| Formula | Symmetry | System | Functional | Work function [eV] |
|---|---|---|---|---|
| intermetallic Au6Zn8Sn | R-3 | (11-23) face | r²SCAN | 4.37 |